Simulation summary

[Ru(H₂PO₄)(H₂O)₅]⁺(aq), octahedral, singlet, ligand bound by 1 phosphoryl O, protonated at phosphoryl O ×2; ligand, in any protonation state: phosphate / ωB97M-V/SMD//B3LYP-D4 with no outer waters / Wiberg bond order from Ru to the ligand's phosphoryl O: 0.32 / lowest Wiberg bond order from Ru to water: 0.28 / highest Wiberg bond order from Ru to water: 0.30